DFT results

When an isolated sheet of SSeZr (P3m1, trigonal) (thickness 1 layer) is calculated with DFT (LDA) (remark: doubtful: it includes the strain energy of another functional's geometry), the formation energy per atom is -1.46 eV atom⁻¹.
When AgBaNiP₂ (I4̄m2, tetragonal) is calculated with DFT-PBEsol, the electronic density of states near the Fermi level (within about 0.2 eV) is 0.627 states/eV per atom.
We ran DFT-PBEsol on the (001) surface of CoPW (Pnma, orthorhombic) (10.0 Å slab) (remark: doubtful: the average over energy may be far from the value at the Fermi level itself, and can even change the other way) and found that its electronic density of states near the Fermi level (within about 0.2 eV) is 0.638 states/eV per atom.
When the (112̄0) surface of ordered In₀.₅Al₀.₅Sb (P3m1, trigonal) (8.9 Å slab) is calculated with revPBE, the IP is 4.69 eV.
When Ru2GeSi (P4/mmm) is calculated with DFT-PBEsol, the electronic density of states near the Fermi level (within about 0.4 eV) is 0.191 states/eV per atom.
When Al_Pb in rock-salt PbTe (Fm3̄m, cubic) (site fraction 1/16) is calculated with SevenNet-l3i5 (machine-learned potential), the substitution energy is 0.72 eV.
We ran SevenNet-0 (machine-learned potential) on CHgOSn (R3m, rhombohedral) and found that its lowest q = 0 optical phonon frequency ν_opt (minus sign if imaginary) is 43.10 cm-1.
We ran PBE+D3(BJ) on an isolated sheet of 6R-Se₂Ta (thickness 1 layer) and found that its cleavage energy is 0.70 J/m^2.